Simulation summary

r2SCAN with independent particles and r2SCAN's gap, at 2000 nm run on beta-LiAsSe2, gap: own, wavelength: 2000, thickness: 500 finished: optical constant n at 2000 nm = 3.35, Δn at 2000 nm = 0.561